DFT results

[BEEF-vdW] ordered InP0.25As0.75 in C2/m: density of states within about 0.4 eV of the Fermi energy = 0.537 states/eV per atom
[LDA] Sc6CoRu3Ni2 in I4mm: density of states within about 0.4 eV of the Fermi energy = 0.487 states/eV per atom
[r2SCAN+rVV10] HfScB4 in P6/mmm, 1 + 1 superlattice: density of states within about 0.4 eV of the Fermi energy = 0.204 states/eV per atom
[LDA] ScSi2 in P21/m: density of states within about 0.4 eV of the Fermi energy = 0.389 states/eV per atom
[r2SCAN] Co3NiSi8 in Pm-3m, (110)-plane biaxial strain: +4.5%: density of states within about 0.4 eV of the Fermi energy = 0.291 states/eV per atom, strain energy E_s = 44.73 meV atom⁻¹, average in-plane normal stress (+ tensile, − compressive) = 11.34 GPa
[LDA] V6Mn4CoPd in I4/mmm: density of states within about 0.4 eV of the Fermi energy = 0.958 states/eV per atom, degree of spin polarisation around E_F = 1.42 %, highest spin magnetic moment among all atomic sites = 0.645 Bohr magnetons
[LDA] Pb4Zn2Se5Te in P-3m1, on the lattice of Pb4Cd2Se5Te: density of states within about 0.4 eV of the Fermi energy = 0.110 states/eV per atom
[mTASK] ordered CuSn0.5Si0.5As2 in I-42m: density of states within about 0.4 eV of the Fermi energy = 0.354 states/eV per atom